Bi$_9$LiSi$_6$O$_{26}$ in P3, no. 143 | r2SCAN | net magnetization 0.00 Bohr magnetons per atom
Fe$_2$Sr$_2$O$_5$ in Fmmm, no. 69 | HSE06 | net magnetization 0.00 Bohr magnetons per atom
KMg4(PO4)3 in P-1 | r2SCAN | net magnetization 0.00 Bohr magnetons per atom
LiTi2O4 in P-1 | r²SCAN+U (remark: the magnetic order is undecided) | net magnetization 0.00 Bohr magnetons per atom
HgK$_2$O$_2$ in I4/mmm, no. 139 | optB86b-vdW | net magnetization 0.00 Bohr magnetons per atom
CdGeN$_2$ in I$\bar{4}$2d, no. 122 | r2SCAN | net magnetization 0.00 Bohr magnetons per atom
RhHf in Pm$\bar{3}$m, no. 221 | r2SCAN | net magnetization 0.00 Bohr magnetons per atom
Sr10MnRu4O20 in I4/mmm | r2SCAN (remark: the magnetic order is undecided) | net magnetization 0.00 Bohr magnetons per atom
SnC$_2$O$_4$ in C2/c, no. 15 | r²SCAN+rVV10 | net magnetization 0.00 Bohr magnetons per atom
Al$_3$PdCa$_2$ in Cm, no. 8 | r2SCAN | net magnetization 0.00 Bohr magnetons per atom
Rh$_{36}$Ni$_{23}$HfLa$_{12}$ in P$\bar{6}$m2, no. 187 | r2SCAN | net magnetization 0.00 Bohr magnetons per atom
Ti$_2$HfC$_3$ in Immm, no. 71 | r2SCAN | net magnetization 0.00 Bohr magnetons per atom